Simulation summary

Within r2SCAN+D3(BJ), PbSnAs2 (R3m) (remark: doubtful: it includes the strain energy of another functional's geometry) is found to have a heat of formation of -0.01 eV atom⁻¹.
TaNbO5 (Cmmm) was studied in GGA-PBE (remark: doubtful: it includes the strain energy of another functional's geometry), where its heat of formation equals -2.58 eV atom⁻¹.
Within GGA-PBE, GeSnC (#156) (remark: doubtful: it includes the strain energy of another functional's geometry) is found to have a heat of formation of 0.64 eV atom⁻¹.
Ag2SnWS6 (#146) was studied in PW91 (remark: doubtful: it includes the strain energy of another functional's geometry), where its heat of formation equals -0.19 eV atom⁻¹.